| Crystal | System | Theory | Remark | Log10 of the reaction probability per collision from the gas (300 °C, if the layer doesn't block it) |
|---|---|---|---|---|
| bond-breaking step (CH3)2NNH2* → CH3N(CH2)NH2* + H* on chlorine-precovered rhodium (111), 6.0 Cl nm⁻² | slab cell with a surface area of 1.01 nm² | harmonic transition-state theory on optB88-vdW//rev-vdW-DF2 | the same calculation in rev-vdW-DF2 missed its lab check on clean surfaces' barriers; any barrier to entering the layer is left out; may be too fast, as any rise to the separated fragments isn't counted | 0.0 |